First-principles data

formula, case, theory, remark, result
TiN(111) slab with NH groups filling all the positions that would continue the N sublattice, "reaction Ru(tmm)(CO)3 → Ru(tmm)(CO)2* + CO (Ru(tmm)(CO)3 = tricarbonyl(trimethylenemethane)ruthenium), lateral cell area: 0.93 nm²", r²SCAN+rVV10, "not checked against measurements; a product has no bond to the surface, and might desorb", ΔE_rxn (separated reactants → adsorbed products) 0.91 eV; energy of the separated products relative to the separated reactants 1.12 eV; desorption energy of the gaseous by-product 0.21 eV
bare Cu(100), "reaction Ru(EtCp)2 → C14H17Ru* + H* (by C-H scission; Ru(EtCp)2 = bis(ethylcyclopentadienyl)ruthenium), 1.01 nm² cell", rev-vdW-DF2//r²SCAN+rVV10, not checked against measurements, ΔE_rxn (separated reactants → adsorbed products) -0.58 eV
aminated m-HfO₂(001) slab carrying bridge-bonded NH₂ (3.8 nm⁻²) and bridge-bonded OH (3.8 nm⁻²), "reaction N-H* + RuO4 → N-RuO3(OH)* (with one of the surface's N pulled off it and onto the Ru in the product's settled form), lateral cell area: 1.06 nm²", r²SCAN+rVV10, not checked against measurements; the slab has a lower form, "E(adsorbed products) − E(separated reactants), with the surface annealed -1.12 eV"
a-SiO₂ slab with 4.1 surface OH per nm², "reaction [C6H5O3P]H* + Ru(EtCp)2 → [C6H5O3P]Ru(EtCp)* + EtCpH (Ru(EtCp)2 = bis(ethylcyclopentadienyl)ruthenium) at a full inhibitor layer of phenylphosphonic acid (bound by PhPO3H2 + OH* → PC6H6O3* + H2O; 3.4 per nm²), lateral cell area: 1.45 nm²", r²SCAN+rVV10, not checked against measurements; one patch of a glass that a learned potential made; the slab has a lower form, ΔE_rxn (separated reactants → adsorbed products) 0.49 eV; energy of the separated products relative to the separated reactants 1.30 eV
β-Si3N4(0001) with 6.0 Si-H and 6.0 NH per nm², "reaction Si-H* + MoF6 → Si-F* + MoHF5, 1.50 nm² cell", HSE06-D3(BJ)//r²SCAN+rVV10, not checked against measurements, ΔE_rxn (separated reactants → adsorbed products) -0.97 eV; energy of the separated products relative to the separated reactants -0.48 eV; desorption energy of the gaseous by-product 0.49 eV
"W(110), with half a layer of O in threefold hollows (2×1)", "reaction [C6H6N]* + HfCl4 → Cl* + [C6H6N]HfCl3* at a full inhibitor layer of aniline (bound by aniline → C6H6N* + ½ H2; 3.5 per nm²), less one molecule per cell,, 1.70 nm² cell", rev-vdW-DF2//r²SCAN+rVV10, not checked against measurements; other bonds change too, ΔE_rxn (separated reactants → adsorbed products) -1.48 eV; energy of the separated products relative to the separated reactants 0.67 eV
bare Ru(10-10), "reaction Hf(NMe2)4 → Hf(NMe2)3* + NMe2* (Hf(NMe2)4 = tetrakis(dimethylamido)hafnium) at a full inhibitor layer of (dimethylamino)trimethylsilane (bound by SiMe3(NMe2) → SiC5H14N* + ½ H2; 2.2 per nm²), 0.92 nm² cell", optB88-vdW//r²SCAN+rVV10, "not checked against measurements; its electronic state is in doubt; r2SCAN+rVV10's magnetism here may be an artefact; the inhibitors move aside, over an unknown barrier", ΔE_rxn (separated reactants → adsorbed products) 0.76 eV
wurtzite CoO(0001) with 5.7 bridging OH per nm² (a model of native cobalt oxide), "reaction MoO2Cl2 → MoO2Cl* + Cl* at a full inhibitor layer of 3-hexyne (bound by hexyne + H* → C6H11*; 2.8 per nm²), lateral cell area: 1.40 nm²", rev-vdW-DF2//r²SCAN+rVV10, not checked against measurements; other bonds change too; this method nearly closes the oxide's gap, ΔE_rxn (separated reactants → adsorbed products) -0.95 eV
bare Mo(110) surface, "reaction C5H15N2Si* → CH3* + C4H12N2Si* at a full inhibitor layer of tris(dimethylamino)(methyl)silane (bound by SiMe(NMe2)3 → SiC5H15N2* + C2H6N*; 1.3 per nm²), lateral cell area: 1.54 nm²", RPBE//r²SCAN+rVV10, r2SCAN+rVV10 missed its lab check on layers' densities and losses; the products may lie far above their lowest places, "energy change of reaction, with the products still adsorbed 0.11 eV"
"disordered RuO2 layer on Ru(0001), with 3.8 OH per nm² (a model of ruthenium's native oxide)", "reaction HfCp(OMe)3 → Hf(OMe)3* + C5H5* (HfCp(OMe)3 = (cyclopentadienyl)trimethoxohafnium), 1.57 nm² cell", optB88-vdW//r²SCAN+rVV10, not checked against measurements; its electronic state is in doubt; one patch of a glass that a learned potential made, "E(adsorbed products) − E(separated reactants), with the surface annealed -2.32 eV"